| Crystal | Symmetry | Method | Cell volume per atom [Å³/atom] |
|---|---|---|---|
| trigonal Al$_{3}$Cu$_{4}$Mn$_{3}$Ni$_{2}$ | P$\bar{3}$m1 | r²SCAN | 12.6 |
| monoclinic BrF$_{2}$Tl$_{3}$ | P2$_{1}$/m | HSEsol | 26.7 |